{"formula": "(110)-oriented MgHg₃Te₄ surface", "sg": "#31", "case": "MgTe-terminated, with HgTe beneath", "xc": "r2SCAN+rVV10", "Mg surface-atom displacement along the outward normal, referenced to the slab center [Å]": -0.75, "Te surface-atom displacement along the outward normal, referenced to the slab center [Å]": 0.19}
{"formula": "Sr4Mn3O10", "sg": "Cmce", "case": "(001) surface, ending in half a plane of O over SrMnO2", "xc": "r2SCAN+U", "O surface-atom displacement along the outward normal, referenced to the slab center [Å]": -0.30}
{"formula": "(110)-oriented Rb₂Co₃S₄ surface", "sg": "#72", "case": "Rb-terminated, with 2 S beneath", "xc": "DFT (r2SCAN)", "Rb surface-atom displacement along the outward normal, referenced to the slab center [Å]": 0.00}
{"formula": "(10-11)-oriented Ag₆MnF₁₂ surface", "sg": "#148", "case": "F-terminated, with Ag, F and Ag beneath", "xc": "DFT (r2SCAN)", "F surface-atom displacement along the outward normal, referenced to the slab center [Å]": -0.10}
{"formula": "Y10Ge3Sb3", "sg": "P-62m", "case": "(10-11) surface, ending in half a plane of YGe over Y", "xc": "DFT (r2SCAN)", "Ge surface-atom displacement along the outward normal, referenced to the slab center [Å]": -0.21, "Y surface-atom displacement along the outward normal, referenced to the slab center [Å]": -0.37}
{"formula": "(103)-oriented Ba₂YFe₃O₈ surface", "sg": "#123", "case": "terminated by half a plane of O, with O and O beneath", "xc": "r2SCAN+U", "O surface-atom displacement along the outward normal, referenced to the slab center [Å]": 0.12}
{"formula": "FeTe₂ (iron ditelluride)", "sg": "#205", "case": "(100) face, Te-terminated, with Fe beneath", "xc": "DFT (r2SCAN)", "Te surface-atom displacement along the outward normal, referenced to the slab center [Å]": 0.01}
{"formula": "AgInTe₂ (silver indium ditelluride)", "sg": "#122", "case": "(110) face, AgInTe₂-terminated, with AgInTe₂ beneath", "xc": "r2SCAN+rVV10", "Ag surface-atom displacement along the outward normal, referenced to the slab center [Å]": -0.72, "In surface-atom displacement along the outward normal, referenced to the slab center [Å]": -0.66}
{"formula": "(11-22)-oriented SrGeWO₆ surface", "sg": "#149", "case": "terminated by half a plane of O, with O, half a plane of O and SrGeW beneath", "xc": "DFT (r2SCAN)", "O surface-atom displacement along the outward normal, referenced to the slab center [Å]": 0.33}
{"formula": "Zr3Ga2", "sg": "P4/mbm", "case": "(100) surface, ending in half a plane of Zr over Ga", "xc": "DFT (r2SCAN)", "Zr surface-atom displacement along the outward normal, referenced to the slab center [Å]": -0.22}
{"formula": "(0001)-oriented Na3As-type trilithium phosphide surface", "case": "Li-terminated, with LiP beneath", "xc": "DFT (r2SCAN)", "Li surface-atom displacement along the outward normal, referenced to the slab center [Å]": -0.11}
{"formula": "CaAlTaO5", "sg": "C2/c", "case": "(001) surface, ending in half a plane of CaAlO over O", "xc": "DFT (r2SCAN)", "Al surface-atom displacement along the outward normal, referenced to the slab center [Å]": -0.97, "O surface-atom displacement along the outward normal, referenced to the slab center [Å]": -0.20, "Ca surface-atom displacement along the outward normal, referenced to the slab center [Å]": -0.64}
{"formula": "RbH2PO2", "sg": "Pnma", "case": "(210) surface, ending in H over O", "xc": "DFT (r2SCAN)", "H surface-atom displacement along the outward normal, referenced to the slab center [Å]": 0.06}
{"formula": "Sc4SiSe3", "sg": "I4/mmm", "case": "(100) surface, ending in Sc4SiSe3 over Sc4SiSe3", "xc": "DFT (r2SCAN)", "Si surface-atom displacement along the outward normal, referenced to the slab center [Å]": 0.13, "Se surface-atom displacement along the outward normal, referenced to the slab center [Å]": 0.14}
{"formula": "(10-11)-oriented Au₂Ga₂Sn surface", "sg": "#194", "case": "Ga-terminated, with GaSn beneath", "xc": "DFT (r2SCAN)", "Ga surface-atom displacement along the outward normal, referenced to the slab center [Å]": -0.03}
{"formula": "(110)-oriented antiperovskite Sc₃SnC surface", "case": "terminated by half a plane of Sc, with ScSnC beneath", "xc": "DFT (r2SCAN)", "Sc surface-atom displacement along the outward normal, referenced to the slab center [Å]": -0.28}